Simulation summary

Q: What does DFT-r2SCAN give for YGa2 (space group I41/amd)?
A: The unscreened intraband plasma energy is 4.72 eV, the minimum unscreened ħω_p over polarizations is 4.60 eV, the energy of the lowest plasmon mode is 14.11 eV, the solar absorptance αs (opaque) is 50 %, the visible light transmission (VLT) through a 10 nm film is 32 % and the width of the hyperbolic frequency range is 0.00 eV.